Calculated properties

## AgGaO2 (Pna21)
DFT (r2SCAN) results
modulus of rigidity: 16 GPa
modulus of elasticity: 45 GPa

## Ga8In9Cu18TlO36 (P-3m1)
DFT (r2SCAN) results
magnetic moment: 0.00 Bohr magnetons per atom

## Sn2BaO5 (100) surface (C2/c)
DFT (r2SCAN) results
semilocal ionization energy: 3.92 eV
electron affinity at the semilocal level: 1.83 eV

## AcCsO2 (102) surface (P4/nmm)
r²SCAN+rVV10 results
surface energy per unit area: 0.33 J m⁻²